Simulation summary

Formula, System, Theory, Remark, Initial-state gallium 1s core-electron binding energy minus its mean value in the film without defects [eV], Initial-state gallium 1s core-electron binding energy minus that of the same atom without the defect [eV]
InGaZnO4 in the amorphous phase, "Ga atom (bonded to 4 O; 2.81 Å from the defect) at an O vacancy holding one H (charge -1; as H on metal; the missing O was bonded to 2 Ga and 1 Zn; nearest metals Ga at 1.6 Å, Zn at 1.6 Å, Ga at 1.9 Å, Zn at 3.6 Å and Ga at 3.8 Å)", r2SCAN meta-GGA, "not checked against measurements; a learned potential made the glass; metals trap two of the electrons, and in HSE06 such forms are almost never as stable as charge +1; includes a lasting rearrangement of the glass; without the cell's charged background, about 0.2 eV higher per unit of positive charge; with the core hole its sign may differ", -0.10, -0.08